First-principles data

We ran BEEF-vdW, on RPBE's structures on the (001) face of gamma-TiCu and found that its adsorption energy of H by BEEF-vdW is -0.24 eV, its adsorption energy of S by BEEF-vdW is -2.10 eV and its adsorption energy of H less that of S by BEEF-vdW is 1.85 eV.

We ran BEEF-vdW, on RPBE's structures on the (100) face of Ni5IrIn3PbSn2 (space group #25) and found that its adsorption energy of H by BEEF-vdW is -0.52 eV, its adsorption energy of S by BEEF-vdW is -1.42 eV and its adsorption energy of H less that of S by BEEF-vdW is 0.90 eV.

When the (111) face of Ni3Ga7 (space group #229) is calculated with BEEF-vdW, on RPBE's structures, the adsorption energy of H by BEEF-vdW is 0.04 eV, the adsorption energy of CO by BEEF-vdW is -1.36 eV and the adsorption energy of H less that of CO by BEEF-vdW is 1.40 eV.

When the (311) face of TaRuB (space group #51) is calculated with BEEF-vdW, on RPBE's structures, the adsorption energy of H by BEEF-vdW is -0.82 eV.

When the (105) face of V3Cr2 (space group #139) (slab: large) is calculated with BEEF-vdW, on RPBE's structures, the adsorption energy of H by BEEF-vdW is -0.89 eV.

When the (100) face of Ti7MoN8 (space group #225) is calculated with BEEF-vdW, on RPBE's structures, the adsorption energy of H by BEEF-vdW is -0.28 eV.

When the (0001) surface of Nb2GaC MAX phase (space group P63/mmc) (slab: large) is calculated with BEEF-vdW, on RPBE's structures, the adsorption energy of H by BEEF-vdW is -1.04 eV.

When the (001) surface of Ta4MoC4 (space group I4/m) is calculated with BEEF-vdW, on RPBE's structures, the adsorption energy of H by BEEF-vdW is -0.30 eV.

We ran BEEF-vdW, on RPBE's structures on the (121) face of Ni4Si (space group #87) and found that its adsorption energy of H by BEEF-vdW is -0.52 eV, its adsorption energy of S by BEEF-vdW is -1.87 eV and its adsorption energy of H less that of S by BEEF-vdW is 1.35 eV.

When the (010) face of Sc2Ni3Ga5 (space group #36) is calculated with BEEF-vdW, on RPBE's structures, the adsorption energy of H by BEEF-vdW is -0.23 eV, the adsorption energy of CO by BEEF-vdW is -1.41 eV and the adsorption energy of H less that of CO by BEEF-vdW is 1.18 eV.

We ran BEEF-vdW, on RPBE's structures on the (212) face of Mo2RuB2 (space group #128) (slab: large) and found that its adsorption energy of H by BEEF-vdW is -0.71 eV.

We ran BEEF-vdW, on RPBE's structures on the (021) face of Ti4NiSi4 (space group #62) (slab: large) and found that its adsorption energy of H by BEEF-vdW is -0.58 eV, its adsorption energy of OH by BEEF-vdW is -2.07 eV and its adsorption energy of H less that of OH by BEEF-vdW is 1.48 eV.

We ran BEEF-vdW, on RPBE's structures on the (110) face of Fe11Si5 (space group #221) and found that its adsorption energy of H by BEEF-vdW is -0.67 eV, its adsorption energy of S by BEEF-vdW is -2.47 eV and its adsorption energy of H less that of S by BEEF-vdW is 1.80 eV.

We ran BEEF-vdW, on RPBE's structures on the (01-12) surface of Zr3N2 (space group R-3c) and found that its adsorption energy of H by BEEF-vdW is -0.98 eV.

When the (101) face of NiSb2 (space group #58) is calculated with BEEF-vdW, on RPBE's structures, the adsorption energy of H by BEEF-vdW is 0.47 eV, the adsorption energy of S by BEEF-vdW is 0.04 eV and the adsorption energy of H less that of S by BEEF-vdW is 0.43 eV.

When the (112) face of orthorhombic Mo2NiB2 is calculated with BEEF-vdW, on RPBE's structures, the adsorption energy of H by BEEF-vdW is -0.64 eV.